Simulation summary

crystal	case	functional	remark	result
corundum (Al₂O₃)	Ir interstitial (Irᵢ), charge 0, spin 1/2, about C1 symmetry, nucleus: Al with 4 O at 1.76 to 2.01 Å and 1 Ir at 2.18 Å, 2.18 Å from the atom with the most spin	r2SCAN on HSE06 geometries	this charge is never the stable one	²⁷Al CQ -22.0 MHz; Voronoi spin population of the atom -0.018 electrons
amorphous SiO₂ with 4.1 F atoms/nm²	C atom (bonded to H, C and N; one of 2 alike) of intact adsorbed 1,3-dimethylimidazol-2-ylidene, at a coverage of 0.69/nm²	r2SCAN ΔSCF on r2SCAN+rVV10 geometries	its lab check passed, but had no case like this; one small patch, and a learned potential made the glass; the surface is metastable, as it has a lower form	EB(C 1s) (adsorbate-free surface E_vac = 0, calibrated to one experimental line) 292.02 eV